Computed values

formula & symmetry & case & method & volume per atom [Å3/atom] \\
\hline
BiAlPt2ZrHf & I-4, No. 82 & -1% strain applied along the [001] axis & GGA-PBEsol & 21 \\